Computed values

## Hf2Co6B(111) surface [Fm-3m], 8.6 Å film
GGA-PBEsol results
density of states within about 0.2 eV of the Fermi level: 0.972 states/eV per atom
spin polarisation near the Fermi level: -53.84 %
largest spin moment on one atom: 0.694 μB

## CaZrCu2 [P4/mmm], neutral copper antisite on the zirconium site (Cu_Zr), 32-atom cell, from the pure elements
HSE results
remark: doubtful: it includes the strain energy of another functional's geometry
formation energy: 0.68 eV

## Ag8In3(110) surface [C2/m], 3.7 Å film
HSE results
remark: doubtful: it includes the strain energy of another functional's geometry
surface energy: 0.82 J/m²

## Ge8Si5C3 [Cm], neutral C vacancy (site 1 of 3), 48-atom cell, from the pure elements
HSE results
remark: doubtful: it includes the strain energy of another functional's geometry
formation energy: -0.39 eV

## TcCl3 [R-3m], substitutional selenium impurity at the chlorine site (Se_Cl) (site 2 of 3), 1 in 18
optB86b-vdW results
net spin moment of the cell: 0.953 μB
largest spin moment on one atom: 0.235 μB

## Ta4WRu [P4/mmm]
PET-OMat-S (machine-learned potential) results
shear modulus (Hill average): 84.29 GPa
Young's modulus (Hill average): 224.4 GPa
elastic constant C11: 337.0 GPa
elastic constant C12: 176.4 GPa
elastic constant C13: 161.3 GPa
elastic constant C33: 325.2 GPa

## Hf2Si [I4/mcm], substitutional chromium impurity at the hafnium site (Cr_Hf), 1 in 16
N12 results
density of states within about 0.4 eV of the Fermi level: 0.506 states/eV per atom

## Au4Ag3(110) surface [Immm], 11.7 Å film
MS-PBEl results
work function: 4.78 eV